DFT results

We ran r²SCAN+D3(BJ) on MgHg2ZnO4 (Pmm2) (on the lattice of MgCd2ZnO4) and found that its mean distance to the nearest neighbour is 2.133 Å and its mean distance from the Hg site to its 5 nearest neighbours is 2.195 Å.
We ran PBEsol on hexagonal CaMgGe (P-62m) and found that its volume is 22.6 Å³ per atom.
We ran HSE06 on CsRbBa2P2 (P-4m2) and found that its computed smallest direct gap is 1.539 eV, its shear modulus (Hill average) is 7.38 GPa, its Young's modulus (Hill average) is 19.99 GPa, its elastic constant C11 is 33.24 GPa, its elastic constant C12 is 23.33 GPa and its elastic constant C13 is 12.31 GPa.
When rutile tin(IV) oxide (under biaxial strain of +3% in the (100) plane, other dimensions fixed) is calculated with PBEsol, the mean in-plane stress, positive in tension is 11.96 GPa.
We ran HSE06 on hexagonal K₂NaP (P6₃/mmc) and found that its formation energy is -0.30 eV per atom.
When monoclinic Sr₄Ca₂SnGeSe₈ (C2/m) is calculated with PBEsol (remark: doubtful), the electron effective mass is 0.28 electron masses.
We ran WC on tetragonal HfAu₂ (I4/mmm) (9 GPa) (remark: without LO-TO splitting) and found that its highest zone-center phonon is 162 cm⁻¹.
We ran ωB97X on monoclinic osmium tetraoxide (C2/c) (1.5 GPa) and found that its computed smallest direct gap is 9.556 eV and its median energy of the optical transitions is 13.05 eV.
Experimentally, PtB (hexagonal, P63/mmc) has a density of 17.25 g/cm³ (theoretical density). We ran r²SCAN on orthorhombic platinum monoboride (Cmcm) and found that its density is 15.81 g/cm³, its mean distance to the nearest neighbour is 1.995 Å, its lattice constant a is 3.528 Å, its lattice constant b is 7.533 Å, its lattice constant c is 3.255 Å and its mean distance from the Pt site to its 7 nearest neighbours is 2.437 Å.
When K2SrCd2Te4 (C2/m) is calculated with HSE06, the computed band gap is 2.10 eV.
We ran PBEsol on orthorhombic CrRuP (Pnma) (7.5 GPa) and found that its volume is 12.3 Å³ per atom.
We ran r²SCAN+D3(BJ) on triclinic C₁₈H₁₀Te₄ (P-1) (4.5 GPa) (remark: doubtful: two programs disagree under rVV10) and found that its lattice constant b is 6.974 Å.